Calculated properties

We ran ωB97M-V//r2SCAN+rVV10 with a CCSD(T) cluster correction on the reaction O-H* + SbCl3 → O-SbCl2* + HCl (first ligand exchange) on α-cristobalite SiO2(101) with 4.9 single silanols per nm² (1.63 nm² cell) (remark: r2SCAN+rVV10 missed its lab check on barriers) and found that its barrier height referenced to the adsorbed state is 0.67 eV, its energy of the transition state above the separated reactants is 0.00 eV, its activation energy of the reverse step, largest rise from a minimum to a saddle is 0.23 eV and its overall energy barrier including desorption (largest rise from any state to a later one) is 0.75 eV.

We ran LAK on Co2PdTa4Se12 (cobalt palladium tantalum selenide) [C2/m, monoclinic] (DFT-r2SCAN optimised structure, b0 < a0 < c0) (remark: without dispersion, so weakly bound layers or chains may lie too far apart; its Fermi surface is small, so slight doping could change this greatly) and found that its ratio λ/⟨σ⟩ of mean free path to direction-averaged conductivity (constant λ) is 177 ×10⁻¹⁶ Ω m².

We ran r²SCAN on Al on Hf's site next to interstitial Li in monoclinic HfO2 [P21/c] (charge 0, atom: O with 1 Li at 2.00 Å, 1 Al at 2.01 Å and 2 Hf at 2.13 to 2.20 Å, 2.0 Å from the defect) and found that its ground-state partial charge on oxygen from Bader analysis is -1.44 e and its Bader charge difference Δq of O (defective minus pristine crystal) is -0.15 e.

We ran PBEsol on HSE06 geometries on substitutional vanadium on the silicon site paired with a missing carbon atom in 4H-SiC (4H polytype, charge -2, spin 1/2, on the hexagonal site of C and the quasi-cubic site of Si, about Cs symmetry, nucleus: Si with 4 C at 1.85 to 1.90 Å, 2.99 Å from the atom with the most spin, mean of 2 alike) and found that its net unpaired spin inside the atomic Voronoi polyhedron is 0.008 electrons.

When the dissociation of adsorbed N2O into NO* and N* on Ru(0001) bearing 1.3 hexafluoroacetylacetonate per nm² (1.59 nm² cell, hfac: hexafluoroacetylacetonate) is calculated with harmonic transition-state theory on optB88-vdW//rev-vdW-DF2 (remark: the same calculation in rev-vdW-DF2 missed its lab check on clean surfaces' barriers), the decadic logarithm of the forward rate coefficient in s⁻¹ at 200 °C is 12.0, the decadic logarithm of the forward rate coefficient in s⁻¹ at 300 °C is 12.2, the decadic logarithm of the forward rate coefficient in s⁻¹ at 400 °C is 12.3, the log10(k_rev/s⁻¹) at 300 °C, per site at unit coverages is -8.0 and the common logarithm of the reaction probability per surface collision from the gas phase at 300 °C, layer blocking not included is 0.0.

We ran rev-vdW-DF2 on Rh(CH2CHCH2)(CO)2* dissociation to Rh(CO)2* + CH2CHCH2* on CH2CHCH2-precovered Rh(111) (2.0 CH2CHCH2 nm⁻²) (slab area 1.01 × 10⁻¹⁴ cm² per cell) (remark: this method missed its lab check on clean surfaces' barriers; the layer rearranges into a higher form than its reference, and a lower one may exist; DFT didn't follow the whole path) and found that its Ea from the adsorbed reactant is 1.01 eV, its ETS relative to the gas-phase reactant is -2.19 eV and its ΔETS relative to the clean surface (gas-phase reference for both) is 0.54 eV.

We ran DD-r2SCAN on the point defect As_Al in α-Al2O3 (M_tot = 1 μ_B at q = -1, M_tot = 0 μ_B at q = -2) (remark: such values missed their lab check) and found that its relaxation energy in charge state -1, from the equilibrium geometry of charge state -2 is 1.79 eV, its Huang–Rhys factor in charge state -1, starting from the geometry of charge state -2 is 37, its effective mode energy in charge state -1, one-dimensional -1/-2 configuration coordinate is 41 meV, its relaxation energy in charge state -2, from the equilibrium geometry of charge state -1 is 1.57 eV, its Huang–Rhys factor in charge state -2, starting from the geometry of charge state -1 is 34 and its effective mode energy in charge state -2, one-dimensional -1/-2 configuration coordinate is 38 meV.

We ran HSE on the v_Ga-H_i associate in monoclinic Ga2O3 (4-fold O-coordinated Ga site, mean distance 1.84 Å, total magnetic moment 2 μB for q = +2 and 1 μB for q = +1) (remark: the same atoms are lower as another defect; the carrier changes its orbital on the way; one vibration describes it poorly; from an extrapolated curve; such barriers missed their lab check, and real ones can be far lower) and found that its classical barrier to electron trapping by the defect in charge state +2, from configuration-coordinate curves is 0.05 eV.

When a short-circuited TiN(111)/HfO2(001)/TiN(111) capacitor with a polar Pca2_1 film and Ti-terminated electrodes (thickness: 10 cation planes, electrodes: TiN (B1) strained to the film, model: abrupt single-domain, P reference: cubic fluorite) is calculated with TASK on r2SCAN+rVV10 geometries (remark: the same calculation in HSE06 missed its lab check), the φBn at the interface where P points from the electrode into the film is 1.55 eV, the φBn at the interface where P points from the film into the electrode is 1.62 eV, the Φp (P pointing away from the interface) is 4.28 eV and the p-type Schottky barrier with polarisation pointing towards the interface is 4.22 eV.

When Ir on Sn's site in rutile SnO2 [P42/mnm] (net spin 1 μB at charge +2 and 2 μB at charge +1) is calculated with DD-r2SCAN (remark: such values missed their lab check), the relaxation energy in charge state +2, from the equilibrium geometry of charge state +1 is 0.71 eV, the Huang–Rhys factor in charge state +2, starting from the geometry of charge state +1 is 14, the effective mode energy in charge state +2, one-dimensional +2/+1 configuration coordinate is 40 meV, the relaxation energy in charge state +1, from the equilibrium geometry of charge state +2 is 0.78 eV, the Huang–Rhys factor in charge state +1, starting from the geometry of charge state +2 is 15 and the effective mode energy in charge state +1, one-dimensional +2/+1 configuration coordinate is 44 meV.

When an O atom (bonded to 2 In and 2 Zn; 4.00 Å from the defect) at an O vacancy holding one H (charge -1; as H on metal; the missing O was bonded to 1 Ga and 2 Zn; nearest metals Ga at 1.6 Å, Zn at 1.7 Å, Zn at 2.3 Å, Zn at 3.1 Å and Zn at 3.2 Å) in amorphous 1:1:4 indium-gallium-zinc oxide is calculated with HSE06 on r2SCAN geometries (remark: such values missed their lab check; a learned potential made the glass; metals trap two of the electrons, and in HSE06 such forms are almost never as stable as charge +1), the nuclear quadrupole coupling constant C_Q of ¹⁷O is 3.88 MHz.

We ran r2SCAN+rVV10 on the band of the rock of CH3 bonded to Si (the highest in wavenumber of 3 such; 3 modes per cell) at the reacting site after the step O-H* + SiMe3(NMe2) → O-SiMe3* + HNMe2 on amorphous InGaZnO4 with 6.9 OH per nm² (1.2 nm² cell) (remark: not checked against measurements; one small patch, and a learned potential made the glass; the product may have lower forms) and found that its infrared intensity per cell for polarization perpendicular to the surface is 60 km/mol.